DD-PBE0 on HSE06 geometries run on Si, indium-zinc pair (In(Si)–Zn(Si)), charge 0, spin 1/2, about Cs symmetry, nucleus: Si with 4 Si at 2.36 to 2.37 Å, 3.82 Å from the atom with the most spin, mean of 2 alike (remark: the cell is far too small for this state) finished: site spin magnetisation (Voronoi-cell integration) = 0.015 electrons